DFT results

| formula | system | theory | remark | result |
|---|---|---|---|---|
| P63/mmc Cr2AlC(0001) on P63/mmc InSe(0001) | - | r2SCAN+rVV10 | - | shortest distance across the interface 2.31 Å; dipole-induced potential shift at the interface -0.45 eV |
| HfIr3 contact on InAs (110) | - | r2SCAN with HSE06 band edges | this method failed its lab check | n-type SBH -0.43 eV; p-type SBH 0.68 eV |
| ScPt contact on ZnO (10-10) | - | r2SCAN with HSE06 band edges | this method failed its lab check | n-type SBH -0.31 eV; p-type SBH 2.81 eV |
| Ir (111) coating on KCl (001) (rock salt structure) | - | r2SCAN+rVV10 | this method failed a lab check: a work of adhesion's change between two substrates | interface separation energy 0.46 J m⁻²; work of adhesion (capped at twice the metal surface energy) 0.46 J m⁻²; Young's contact angle 147 deg |
| NaCl-type LiI (100) with a cubic SrMg (100) overlayer | - | r2SCAN+rVV10 | - | shortest distance across the interface 3.25 Å; dipole-induced potential shift at the interface 0.74 eV |
| monoclinic ScAl3N4 (010) [wurtzite (11-20)] with a tetragonal PbTiO3 (100) overlayer | - | r2SCAN+rVV10 | - | work of separation per unit area 2.44 J m⁻²; shortest distance across the interface 1.86 Å; dipole-induced potential shift at the interface 0.60 eV |
| Pm-3m TiRe(111) on R-3 MgTiO3(0001) | - | r2SCAN+rVV10 | this method failed a lab check: work of separation | work of separation per unit area 1.60 J m⁻² |
| tetragonal TiAl3 (001) with a cubic RuAl (100) overlayer | - | r2SCAN+rVV10 | - | work of separation per unit area 5.69 J m⁻²; shortest distance across the interface 2.29 Å; contact potential 0.19 eV |
| BiAl0.5Sc0.5O3/LaGaO3 heterostructure on a (001) SrTiO3 substrate | - | a dielectric-dependent hybrid+SOC | this method failed a lab check: barrier for electrons | conduction-band offset (second layer minus the first layer) 1.421 eV |
| stannite-type Ag2ZnSnS4 (001) with a hexagonal MoSe2 (0001) overlayer | - | r2SCAN+rVV10 | - | work of separation per unit area 0.41 J m⁻²; shortest distance across the interface 2.72 Å; dipole-induced potential shift at the interface -0.47 eV |
| substitutional Tl on Ge or Si sites at the Si0.5Ge0.5/Si(111) interface | 1.95×10¹⁴ per cm² | r²SCAN | the alloy is an ordered stand-in | relative energy (Ge site in the 2nd atomic layer of Si0.5Ge0.5 vs. main interface site) 0.03 eV; relative energy (Si site in the 2nd atomic layer of Si0.5Ge0.5 vs. main interface site) 0.00 eV; energy for Ge-site substitution in the Si0.5Ge0.5 interior with respect to the main interfacial site 0.00 eV; energy for Si-site substitution in the Si0.5Ge0.5 interior with respect to the main interfacial site -0.04 eV |
| rhombohedral RbHoSe2 (10-11)/tetragonal AgGaS2 (110) junction | - | r2SCAN+rVV10 with HSE06 band edges | 4f levels left out | valence-band offset (film minus the substrate) 0.19 eV; conduction-band offset (film minus the substrate) 0.48 eV |
| VSi2 contact on AlGaN2 (000-1) | - | r²SCAN | - | interfacial energy 1.23 J m⁻² |
| BaSi contact on Si (110), with interfacial W | - | r2SCAN with HSE06 band edges | this method failed its lab check | n-type SBH 0.55 eV; p-type SBH 0.57 eV |
| In0.6875Al0.25Ga0.0625P/In0.375Al0.625As0.6875P0.3125 heterostructure on a (001) InP substrate | - | HSE06+SOC | - | conduction-band offset (second layer minus the first layer) 0.161 eV; valence-band offset (first layer minus the second layer) -0.140 eV; calculated band gap of the first layer 1.739 eV; calculated band gap of the second layer 1.760 eV |
| tetragonal InGaP2 (001) [zincblende (100)] with a hexagonal WC (10-10) overlayer | - | r2SCAN+rVV10 | - | shortest distance across the interface 1.82 Å; dipole-induced potential shift at the interface 0.91 eV |